1. AlGaP2 (P-4m2), Cd substituting for Al, 1 in 8: r²SCAN+SOC (remark: doubtful: it includes the strain energy of another functional's geometry) substitution energy 2.18 eV
2. ordered Sn<sub>0.5</sub>Ge<sub>0.25</sub>Si<sub>0.25</sub> (R3m), (11-20)-oriented surface, 6.3 Å film, hydrogen-capped: PBE+D3(BJ) ionization potential 4.60 eV
3. AuSn (Cmcm), neutral gold monovacancy, under -1.5% of biaxial strain in the (11-20) plane, 32-atom cell: WC density of states within about 0.4 eV of the Fermi level 0.366 states/eV per atom
4. rutile O<sub>2</sub>Ti, (100)-oriented surface, 11.5 Å film: r2SCAN meta-GGA (remark: doubtful: it includes the strain energy of another functional's geometry) surface energy 0.99 J/m² [experimental value: O2Ti (rutile, P42/mnm): mean surface energy 2.2 J/m² (surface enthalpy)]
5. Ge<sub>5</sub>Se<sub>2</sub>SnTe<sub>4</sub> (Cm): DFT (PBE) theoretical widest gap near the Fermi level 0.204 eV, theoretical gap between filled and empty levels 0.204 eV
6. fluorite-type BaCl<sub>2</sub>, yttrium on the barium site, 1 in 8: WC net spin moment of the cell 1 μB, largest spin moment on one atom 0.785 μB
7. AlGaGeO<sub>5</sub> (Pc): DFT (PBEsol) (remark: doubtful: it includes the strain energy of another functional's geometry) formation energy -2.13 eV per atom
8. MoSSe<sub>3</sub>W (P3m1), neutral sulfur-on-tungsten antisite, 24-atom cell, from the pure elements: r²SCAN+rVV10 (remark: doubtful: it includes the strain energy of another functional's geometry) formation energy 5.84 eV
9. C11b Si<sub>2</sub>W, arsenic on the silicon site, 25% As: DFT (PBE) lattice constant a 3.263 Å, lattice constant c 8.052 Å, mean distance from the doped site to its 10 nearest neighbours 2.680 Å, change in volume per atom 4.461 %
10. In3As2Sb (Pm), Ge substituting for Sb (site 1 of 2), 1 in 4: DFT (PBE) substitution energy 0.69 eV
11. CuPt-ordered In<sub>0.5</sub>Ga<sub>0.5</sub>As (R3m), (11-20)-oriented surface, 8.3 Å film: SCAN theoretical band gap 1.25 eV [experimental value: In0.5Ga0.5As (alloy, F-43m): band gap 0.72 eV (polycrystal, 300 K, direct, n = 5e16 to 2.5e18 cm-3, photoconductivity)]
12. Th (Fm-3m), (110)-oriented surface, 8.8 Å film: DFT (PBEsol) surface energy 1.42 J/m²
13. Co3PdSi4 (R3), Ga substituting for Co, 1 in 12: DFT (PBEsol) density of states within about 0.4 eV of the Fermi level 0.385 states/eV per atom
14. ordered WS<sub>1.5</sub>Se<sub>0.5</sub> (Cm): DFT (PBE) hole mass (harmonic mean over directions) 0.665 m_e
15. N<sub>2</sub>ScY (C2/m), cadmium on the yttrium site, 1 in 8: DFT (PBEsol) lattice constant a 10.93 Å, lattice constant b 3.294 Å, lattice constant c 5.738 Å, mean distance from the doped site to its 6 nearest neighbours 2.454 Å, change in volume per atom -0.531 %
16. ZrSi2 (Cmcm), neutral Si vacancy (next to 2 Si and 6 Zr), 30-atom cell: rSCAN density of states within about 0.4 eV of the Fermi level 0.241 states/eV per atom